Calculated properties

PBE+D3(BJ) run on Lu4Al3GaO12 [R3, #146] (remark: doubtful: it includes the strain energy of another functional's geometry) finished: LuAlO3–LuGaO3 mixing energy (R32 endmembers as reference) = -0.304 meV per atom